Simulation summary

crystal; symmetry; case; theory; remark; mean phonon-defect scattering rate (1 THz) [ns⁻¹]
β-Ga2O3; C2/m; interstitial Zn, charge +2, no free-carrier scattering, 1e20 defects/cm³; PBEsol (partly with r2SCAN force constants) + T-matrix and Boltzmann transport; "the same calculation in r2SCAN missed its lab check on dopants that give free carriers; the defect's scattering is probably a little low; the longest shear waves are probably too slow"; 1.4